{"compound": "rhombohedral In2AsSb", "space_group": "R3m", "method": "PET-MAD-S 1.6 (machine-learned potential)", "remark": "without LO-TO splitting", "highest phonon wavenumber at q = 0 (without LO–TO splitting) [cm^-1]": 214}
{"compound": "tetragonal Cd3Hg2SeTe4", "space_group": "I-4m2", "method": "Stillinger-Weber (force field)", "remark": "without LO-TO splitting", "highest phonon wavenumber at q = 0 (without LO–TO splitting) [cm^-1]": 203}
{"compound": "rhombohedral gallium aluminum nitride (Ga3AlN4)", "space_group": "R3m", "system": "uniaxially strained by +1.6% along [11-20], zero transverse strain", "method": "GFN1-xTB (tight binding)", "remark": "without LO-TO splitting", "highest phonon wavenumber at q = 0 (without LO–TO splitting) [cm^-1]": 520}
{"compound": "L12 PtPd3", "space_group": "Pm-3m", "system": "-3% biaxial strain in the (001) plane, other dimensions held", "method": "optB86b-vdW", "remark": "without LO-TO splitting", "highest phonon wavenumber at q = 0 (without LO–TO splitting) [cm^-1]": 253}
{"compound": "rhombohedral Pb3SnSe3Te", "space_group": "R3m", "system": "-3% biaxial strain in (0001), no Poisson relaxation", "method": "PET-OMat-S (machine-learned potential)", "remark": "without LO-TO splitting", "highest phonon wavenumber at q = 0 (without LO–TO splitting) [cm^-1]": 162}
{"compound": "chalcopyrite CuGaSe2", "method": "CHGNet 0.3.0+D3(BJ) (machine-learned potential)", "remark": "without LO-TO splitting", "highest phonon wavenumber at q = 0 (without LO–TO splitting) [cm^-1]": 199, "observed": "highest zone-centre phonon 273 cm⁻¹ (chalcopyrite, single crystal, E mode, Raman)"}
{"compound": "monoclinic strontium chromium niobium oxide (Sr2CrNbO6)", "space_group": "C2/m", "system": "+1% [010] uniaxial strain", "method": "PET-OMat-S+D3(BJ) (machine-learned potential)", "remark": "not the ground state; without LO-TO splitting", "highest phonon wavenumber at q = 0 (without LO–TO splitting) [cm^-1]": 809}
{"compound": "tetragonal SrMn2Sn2 intermetallic", "space_group": "I4/mmm", "method": "PBEsol", "remark": "without LO-TO splitting", "highest phonon wavenumber at q = 0 (without LO–TO splitting) [cm^-1]": 219}